DFT results

- α-gallium nitride, Fe interstitial, charge +1, spin 3/2, about C3v symmetry, nucleus: Ga with 4 N at 1.92 to 2.01 Å and 1 Fe at 2.53 Å, 2.53 Å from the atom with the most spin, mean of 3 alike: DD-PBE0 on HSE06 geometries (remark: the sign means little, as η is near 1) ⁶⁹Ga nuclear quadrupole coupling eQV_zz/h -18.2 MHz